Within transition-state theory with Eckart tunneling on r2SCAN-D4//ωB97X-D3(BJ), the reaction AlCl₃(g) + SiH₄(g) → Al(SiH₃)Cl₂(g) + HCl(g) (remark: not checked against measurements) is found to have a log10 k_HPL at 100 °C (k in cm³/molecule/s) of -31.7, a log10 k_HPL at 200 °C (k in cm³/molecule/s) of -27.6, a log10 k_HPL at 300 °C (k in cm³/molecule/s) of -24.9 and a log10 k_HPL at 400 °C (k in cm³/molecule/s) of -22.9. the homogeneous gas reaction in which MoO₂Cl₂ and Al(CH₃)₃ swap ligands to yield MoO₂(CH₃)Cl and Al(CH₃)₂Cl was studied in transition-state theory with Eckart tunneling on CCSD(T)//ωB97X-D3(BJ) (remark: not checked against measurements; overstated, as the saddle lies below the reactants; its basis overbinds saddles with such heavy atoms, so the barrier is probably too low), where its log10 k_HPL at 100 °C (k in cm³/molecule/s) equals -11.4, its log10 k_HPL at 200 °C (k in cm³/molecule/s) equals -12.1, its log10 k_HPL at 300 °C (k in cm³/molecule/s) equals -12.6 and its log10 k_HPL at 400 °C (k in cm³/molecule/s) equals -12.9. Within transition-state theory with Eckart tunneling on ωB97M-V//ωB97X-D3(BJ), the gas-phase reaction SiCl3(CH2CH2CH3) + cyclo[NHSiH2NHSiH2] → SiCl2(CH2CH2CH3)(cyclo[NSiH2NHSiH2]) + HCl (second reactant: a molecular model of a silazane ring of two Si; surface modeled: silicon nitride) (remark: not checked against measurements; a structure keeps a stray imaginary mode; part of the path wasn't followed, so the barrier may be higher) is found to have a log10 k_HPL at 100 °C (k in cm³/molecule/s) of -22.7, a log10 k_HPL at 200 °C (k in cm³/molecule/s) of -21.3, a log10 k_HPL at 300 °C (k in cm³/molecule/s) of -20.4 and a log10 k_HPL at 400 °C (k in cm³/molecule/s) of -19.7. the gas-phase addition WO2Cl2 + Si2H6 → WO(SiH3O)(SiH3)Cl2 was studied in transition-state theory with Eckart tunneling on CCSD(T)//ωB97X-D3(BJ) (remark: not checked against measurements; may be far slower at low pressure; its basis overbinds saddles with such heavy atoms, so the barrier is probably too low), where its log10 k_HPL at 100 °C (k in cm³/molecule/s) equals -32.1, its log10 k_HPL at 200 °C (k in cm³/molecule/s) equals -28.5, its log10 k_HPL at 300 °C (k in cm³/molecule/s) equals -26.1 and its log10 k_HPL at 400 °C (k in cm³/molecule/s) equals -24.4. Within transition-state theory with Eckart tunneling on ωB97M-V//ωB97X-D3(BJ), the gas-phase ligand exchange Rh(CH2CHCH2)3 + BH3 → RhH(CH2CHCH2)2 + BH2CH2CHCH2 (remark: not checked against measurements; a lower saddle may exist; overstated, as the saddle lies below the reactants) is found to have a log10 k_HPL at 100 °C (k in cm³/molecule/s) of -16.2, a log10 k_HPL at 200 °C (k in cm³/molecule/s) of -15.8, a log10 k_HPL at 300 °C (k in cm³/molecule/s) of -15.5 and a log10 k_HPL at 400 °C (k in cm³/molecule/s) of -15.2. the gas-phase addition WOCl4 + HI → W(OH)Cl4I was studied in transition-state theory with Eckart tunneling on ωB97M-V//ωB97X-D3(BJ) (remark: not checked against measurements; may be far slower at low pressure), where its log10 k_HPL at 100 °C (k in cm³/molecule/s) equals -28.4, its log10 k_HPL at 200 °C (k in cm³/molecule/s) equals -25.3, its log10 k_HPL at 300 °C (k in cm³/molecule/s) equals -23.3 and its log10 k_HPL at 400 °C (k in cm³/molecule/s) equals -21.8. Within transition-state theory with Eckart tunneling on PW6B95-D3(BJ)//ωB97X-D3(BJ), the gas-phase reaction MoOCl4 + HOSiH2OSiH2OH → MoO(OSiH2OSiH2OH)Cl3 + HCl (path: proton relay through the neighboring OH; second reactant: a molecular model of a pair of neighbouring silanols; surface modeled: silica) (remark: not checked against measurements; the direct proton transfer may be lower) is found to have a log10 k_HPL at 100 °C (k in cm³/molecule/s) of -18.2, a log10 k_HPL at 200 °C (k in cm³/molecule/s) of -17.9, a log10 k_HPL at 300 °C (k in cm³/molecule/s) of -17.7 and a log10 k_HPL at 400 °C (k in cm³/molecule/s) of -17.6. the gas-phase ligand exchange Pt(CH3)3Cp + AlH3 → PtH(CH3)2Cp + AlH2(CH3) was studied in transition-state theory with Eckart tunneling on PW6B95-D3(BJ)//ωB97X-D3(BJ) (remark: not checked against measurements), where its log10 k_HPL at 100 °C (k in cm³/molecule/s) equals -19.2, its log10 k_HPL at 200 °C (k in cm³/molecule/s) equals -18.3, its log10 k_HPL at 300 °C (k in cm³/molecule/s) equals -17.6 and its log10 k_HPL at 400 °C (k in cm³/molecule/s) equals -17.1. the gas-phase abstraction reaction of HfF₄ with SiH₃ to give HfF₃ and SiH₃F was studied in transition-state theory with Eckart tunneling on PW6B95-D3(BJ)//ωB97X-D3(BJ) (remark: not checked against measurements; strong spin-orbit coupling is left out), where its log10 k_HPL at 100 °C (k in cm³/molecule/s) equals -17.7, its log10 k_HPL at 200 °C (k in cm³/molecule/s) equals -16.6, its log10 k_HPL at 300 °C (k in cm³/molecule/s) equals -15.9 and its log10 k_HPL at 400 °C (k in cm³/molecule/s) equals -15.3. the gas-phase oxidative addition Rh(acac)(cod) + HCl → RhH(acac)(cod)Cl (acac: acetylacetonate, cod: 1,5-cyclooctadiene) was studied in transition-state theory with Eckart tunneling on ωB97M-V//ωB97X-D3(BJ) (remark: this method missed its lab check on rates; may be far slower at low pressure), where its log10 k_HPL at 100 °C (k in cm³/molecule/s) equals -22.1, its log10 k_HPL at 200 °C (k in cm³/molecule/s) equals -20.2, its log10 k_HPL at 300 °C (k in cm³/molecule/s) equals -19.0 and its log10 k_HPL at 400 °C (k in cm³/molecule/s) equals -18.1. Within transition-state theory with Eckart tunneling on r2SCAN-D4//ωB97X-D3(BJ), the gas-phase oxidative addition of SiH₂Cl₂ to Ru(CO)₄ to form Ru(SiH₂Cl)Cl(CO)₄ (remark: the same calculation in ωB97M-V missed its lab check on rates; overstated, as the saddle lies below the reactants; may be far slower at low pressure) is found to have a log10 k_HPL at 100 °C (k in cm³/molecule/s) of -15.7, a log10 k_HPL at 200 °C (k in cm³/molecule/s) of -15.6, a log10 k_HPL at 300 °C (k in cm³/molecule/s) of -15.5 and a log10 k_HPL at 400 °C (k in cm³/molecule/s) of -15.5. Within transition-state theory with Eckart tunneling on PBE0-D3(BJ)//ωB97X-D3(BJ) (ωB97X-V for some structures), the gas-phase oxidative addition Ru(cymene) + H2O → RuH(cymene)(OH) (cymene: p-cymene) (remark: the same calculation in ωB97M-V missed its lab check on rates; needs a change of spin, so may be far slower; may be far slower at low pressure) is found to have a log10 of the high-pressure-limit rate constant (cm³ molecule⁻¹ s⁻¹) for the triplet pathway at 100 °C of -17.5, a log10 of the high-pressure-limit rate constant (cm³ molecule⁻¹ s⁻¹) for the triplet pathway at 200 °C of -16.7, a log10 of the high-pressure-limit rate constant (cm³ molecule⁻¹ s⁻¹) for the triplet pathway at 300 °C of -16.1 and a log10 of the high-pressure-limit rate constant (cm³ molecule⁻¹ s⁻¹) for the triplet pathway at 400 °C of -15.7.